PBEsol gives Va_Ga× (site 4 of 5) in Ga₅BAs₆ in Cm (72 atoms per supercell, pure elements as reference) (remark: doubtful) a defect formation energy of 2.45 eV.

vdW-DF2 predicts that P_Sb in KB₂SbO₆ in R3̄ (1 in every 4 substituted) has a calculated widest gap near the Fermi level of 3.596 eV and a calculated gap between filled and empty levels of 3.596 eV.

PBEsol gives a slab model of the (101̄0) surface of Zr₆PdSe₂ (approximately 13 Å thick, indexed in the ordered unit cell, with Hf on the outermost Zr sites) a mean distance to the nearest neighbour of 2.738 Å, a height between the outermost atoms of 11.13 Å and a distance from a replaced site to the nearest atom of the rest of the film of 2.805 Å.

r²SCAN gives the (110) surface of LiZrRhPb in F-43m (9.2 Å film) an ionization potential of 3.05 eV.